DFT results

DFT (r2SCAN) run on Ti6N5 [P6_3/mcm] finished: B0 = 240 GPa
DFT (r2SCAN) run on Ni2GeSe [Pmma], (111) surface (remark: on (111), next to Ge and Ni) finished: H2 dissociated-state energy with the fragments next to each other (r2SCAN meta-GGA) = -0.01 eV
DFT (r2SCAN) run on NiZr2Ge2PS [P4/nmm] finished: volume = 16.3 A^3/atom
DFT (r2SCAN) run on ScBiY2S6 [Ibca] finished: elastic shear modulus = 27 GPa, modulus of elasticity = 71 GPa